RbY2Te3 (space group P63/mmc)
functional: r2SCAN+rVV10
bulk modulus K: 37 GPa

(0001) TiTa₆V₁₂WS₃₈ surface (space group P3)
functional: the study of adsorption in HSE06+D4 (starting from r2SCAN's structures)
energy change on carbon adsorption using the HSE06 hybrid functional with Grimme's D4 dispersion: 3.56 eV
CH₃ adsorption energy (HSE06+D4): -0.53 eV
carbon adsorption energy minus CH₃ adsorption energy from HSE06 with the D4 dispersion correction: 4.09 eV